When the (11-20) surface of Rb2LiCoCl6 (P-3m1) (10.3 Å film) is calculated with PET-OMat-S (machine-learned potential), the γ_surf is 0.15 J m⁻².
When the (100) Zr6AuAg surface (I4/mmm) (4.5 Å thick layer) is calculated with hybrid DFT (HSE06) (remark: doubtful: it includes the strain energy of another functional's geometry), the γ_surf is 1.55 J m⁻².
When the (100) surface of B11 TiAu (P4/nmm) (8.3 Å film) is calculated with MS-B86bl (remark: doubtful: it includes the strain energy of another functional's geometry), the γ_surf is 1.98 J m⁻².
When the (11-20) surface of CdZnSe2 (R3m) (10.3 Å film) is calculated with DFT (PBEsol), the γ_surf is 0.32 J m⁻².
When the (100) surface of BeZnGe2As4 (I-4) (11.0 Å film) is calculated with DFT (PBEsol), the γ_surf is 1.00 J m⁻².
When the (110) Cs2AgGaCl6 surface (Fm-3m) (7.2 Å thick layer) is calculated with DFT-LDA (remark: doubtful: it includes the strain energy of another functional's geometry), the γ_surf is 0.27 J m⁻².
When the (101) surface of Rh5Zn (P4/mmm) (13.1 Å film) is calculated with SevenNet-0 (machine-learned potential), the γ_surf is 1.82 J m⁻².
When the (11-20) surface of IrRh2Pt (R-3m) (8.1 Å film) is calculated with MS0 (remark: doubtful: it includes the strain energy of another functional's geometry), the γ_surf is 2.80 J m⁻².
When the (11-20) surface of CaY3 (P-6m2) (5.4 Å film) is calculated with PET-OMat-S (machine-learned potential), the γ_surf is 0.79 J m⁻².
We ran DFT (r2SCAN) on the (101) AuGaSe2 surface (I-42m) (15.4 Å thick layer) and found that its γ_surf is 0.27 J m⁻².
We ran PET-OMat-S (machine-learned potential) on the (11-20) Sc4IrCu2In surface (R-3m) (11.6 Å thick layer) and found that its γ_surf is 1.14 J m⁻².
We ran DFT (PBEsol) on the (0001) CeHg3 surface (P63/mmc) (7.4 Å thick layer) and found that its γ_surf is 0.83 J m⁻².
When the (110) Mn2FeAs surface (F-43m) (4.0 Å thick layer) is calculated with DFT (PBEsol), the γ_surf is 2.03 J m⁻².
When the (010) PdAu4Al surface (Amm2) (6.0 Å thick layer) is calculated with hybrid DFT (HSE06) (remark: doubtful: it includes the strain energy of another functional's geometry), the γ_surf is 1.10 J m⁻².
When the (100) surface of CuZn2Al (Pmmn) (6.4 Å film) is calculated with DFT-LDA (remark: doubtful: it includes the strain energy of another functional's geometry), the γ_surf is 1.41 J m⁻².
When the (110) Ti2TaMo3 surface (P4mm) (6.7 Å thick layer) is calculated with DFT (PBEsol), the γ_surf is 2.57 J m⁻².
We ran DFT (r2SCAN) on the (110) Cu2STe surface (I-42d) (3.9 Å thick layer) and found that its γ_surf is 0.40 J m⁻².
When the (110) PdTl2F6 surface (Fm-3m) (9.0 Å thick layer) is calculated with r2SCAN+SOC (remark: doubtful: it includes the strain energy of another functional's geometry), the γ_surf is 0.14 J m⁻².
When the (101) surface of TiCuSn4 (P4/mcc) (8.4 Å film) is calculated with MACE-MPA-0 (machine-learned potential), the γ_surf is 0.58 J m⁻².
When the (110) surface of MoCr (Pm-3m) (10.5 Å film) is calculated with HSE12s (remark: doubtful: it includes the strain energy of another functional's geometry), the γ_surf is 3.62 J m⁻².
When the (11-20) surface of UPt (R-3m) (5.7 Å film) is calculated with DFT-LDA, the γ_surf is 1.96 J m⁻².
We ran DFT (r2SCAN) on the (010) surface of YNb2O6 (C2/m) (7.6 Å film) and found that its γ_surf is 0.95 J m⁻².
When the (110) surface of ScNi2Ga (Fm-3m) (4.2 Å film) is calculated with hybrid DFT (HSE06) (remark: doubtful: it includes the strain energy of another functional's geometry), the γ_surf is 1.33 J m⁻².
We ran DFT (PBEsol) on the (101) HfTa5Mo4 surface (P4/mmm) (6.3 Å thick layer) and found that its γ_surf is 3.19 J m⁻².
We ran DFT (r2SCAN) on the (11-20) SrGa5 surface (P6/mmm) (6.8 Å thick layer) and found that its γ_surf is 0.58 J m⁻².
When the (010) MgZn2O3 surface (Cc) (14.5 Å thick layer) is calculated with BEEF-vdW (remark: doubtful: it includes the strain energy of another functional's geometry), the γ_surf is 1.22 J m⁻².
When the (110) MnCo4Al5 surface (P4/mmm) (8.0 Å thick layer) is calculated with DFT (PBEsol), the γ_surf is 2.37 J m⁻².
We ran DFT (r2SCAN) on the (001) surface of Lu5Ir2 (C2/c) (10.4 Å film) and found that its γ_surf is 1.42 J m⁻².
We ran vdW-DF3-opt1 on the (100) HfPd2Si2 surface (I4/mmm) (7.8 Å thick layer) (remark: doubtful: it includes the strain energy of another functional's geometry) and found that its γ_surf is 1.96 J m⁻².
We ran DFT (PBEsol) on the (100) surface of Mg2In5Bi (Pbam) (13.6 Å film) (remark: doubtful: the cells may differ in a second way, such as a distortion that only some of them made, so their differences needn't come from the stated change) and found that its γ_surf is 0.53 J m⁻².
When the (010) orthorhombic-II hafnium(IV) oxide surface (8.2 Å thick layer) is calculated with DFT (r2SCAN), the γ_surf is 1.52 J m⁻².
We ran r2SCAN+SOC on the (010) surface of Ta2WMo2 (Fmm2) (6.8 Å film) and found that its γ_surf is 3.02 J m⁻².